{"compound": "Ba2HgPSb", "space_group": "#11", "method": "PBEsol", "bulk modulus [GPa]": 31}
{"compound": "ordered Ca3Ga0.5Al0.5", "system": "(100) thin film, film thickness ca. 13 Å, Miller indices {110} in the underlying tetragonal lattice, In substitution at the outermost Al positions", "method": "r²SCAN", "work function [eV]": 3.0}